{"formula": "C", "case": "interstitial germanium diffusion, diamond-cubic, net charge 0, unpaired electrons: 2", "xc": "DFT (r2SCAN)", "remark": "If the spin changes on the way, to 0 unpaired electrons, the barrier in r2SCAN could be as low as 7.22 eV, or lower if opposite spins part; If the spin changes on the way, to 0 unpaired electrons, the barrier in HSE06 could be as low as 7.20 eV, or lower if opposite spins part", "migration barrier in all three dimensions [eV]": 7.82}
{"formula": "HfSiO4", "sg": "I4_1/amd, no. 141", "case": "interstitial silver diffusion, zircon-type, singly positive", "xc": "hybrid DFT (HSE06)", "barrier to migration in the [0 0 1] direction [eV]": 0.03}
{"formula": "YB4", "sg": "P4/mbm, no. 127", "case": "boron diffusion via vacancies, path: the easiest", "xc": "r2SCAN on a learned potential's paths", "diffusion barrier [eV]": 0.76}
{"formula": "CdTe", "case": "interstitial nitrogen diffusion, singly positive, unpaired electrons: 2", "xc": "RPA+ on r2SCAN's orbitals", "remark": "this method missed its lab check", "migration barrier in all three dimensions [eV]": 0.97}
{"formula": "SrTiO3", "sg": "I4/mcm, no. 140", "case": "interstitial platinum diffusion, tetragonal, doubly positive", "xc": "hybrid DFT (HSE06)", "energy barrier for three-dimensional migration [eV]": 3.65}
{"formula": "AlAs", "case": "interstitial boron diffusion, singly positive", "xc": "CCSD(T) embedded in RPA+", "migration barrier in all three dimensions [eV]": 0.37}
{"formula": "Al2O3", "sg": "R-3c, no. 167", "case": "interstitial carbon diffusion, corundum, net charge +4", "xc": "DFT (r2SCAN)", "remark": "r2SCAN's barrier changed by +0.65 eV from the smaller supercell to the larger, so it may not be converged in the cell's size", "energy barrier for three-dimensional migration [eV]": 4.06}
{"formula": "SnO", "case": "interstitial hydrogen diffusion, tetragonal, singly positive", "xc": "CCSD(T) embedded in RPA+", "remark": "this method missed its lab check", "migration energy within the (0 0 1) plane [eV]": 0.49}
{"formula": "Ge", "case": "He migration by the interstitial mechanism, diamond-cubic, charge 0", "xc": "RPA+ on r2SCAN's orbitals", "migration barrier in all three dimensions [eV]": 0.62}
{"formula": "InGaAs2", "case": "Al migration by the interstitial mechanism, ordered zinc-blende, charge +3", "xc": "RPA+ on HSE06's orbitals", "remark": "The program warned of gap_may_close", "migration energy within the (0 0 1) plane [eV]": 1.20}
{"formula": "HfO2", "case": "La migration by the interstitial mechanism, monoclinic, charge +3", "xc": "RPA+ on HSE06's orbitals", "remark": "In r2SCAN a form with the displaced host atom further from the guest, or the host further rearranged, lies up to 0.1 eV below the lowest compact form; this method missed its lab check", "ΔEm ([1 1 0] direction) [eV]": 2.09}
{"formula": "SiC", "case": "V_Si-mediated Sb_Si diffusion, 3C, net charge 0, unpaired electrons: 1", "xc": "DFT (r2SCAN)", "remark": "this method missed its lab check", "migration barrier in all three dimensions [eV]": 4.64}
{"formula": "LaAlO3", "sg": "R-3c, no. 167", "case": "interstitial tantalum diffusion, rhombohedral, net charge +5", "xc": "hybrid DFT (HSE06)", "remark": "In r2SCAN a form with the displaced host atom further from the guest, or the host further rearranged, lies up to 0.7 eV below the lowest compact form", "energy barrier for three-dimensional migration [eV]": 4.07}
{"formula": "Ga2O3", "case": "Pt migration by the interstitial mechanism, β-phase, charge 0", "xc": "RPA+ on r2SCAN's orbitals", "remark": "this method missed its lab check", "ΔEm ([0 1 0] direction) [eV]": 0.90}
{"formula": "ZnS", "case": "V_Zn-mediated Li_Zn diffusion, zinc-blende, triply negative", "xc": "CCSD(T) embedded in RPA+", "remark": "The guest and the vacancy have formal charges of one sign, so they may repel, and be kept together only by the definition; this method missed its lab check", "migration barrier in all three dimensions [eV]": 1.20}
{"formula": "In2O3", "sg": "Ia-3", "case": "Al migration by the interstitial mechanism, bixbyite, charge +3", "xc": "DFT (r2SCAN)", "energy barrier for three-dimensional migration [eV]": 1.59}